Computed values

Cd$_2$GaZr (I4/mmm, no. 139)
functional: PET-OMAD-S (machine-learned potential)
ΔE$_f$: -0.19 eV per atom

PdTa (P4/nmm, no. 129)
functional: r2SCAN meta-GGA
atomic volume: 16.4 A^3/atom

AlAu$_2$Zr (P6$_3$/mmc, no. 194), -1.6% biaxial strain in the (0001) plane
functional: DFT-LDA
atomic volume: 17.5 A^3/atom

Al$_4$InBAs$_6$ (Cm, no. 8)
functional: DFT (PBEsol)
remark: doubtful: the gap is so narrow that the bands may be inverted
CBM effective mass: 0.13 m0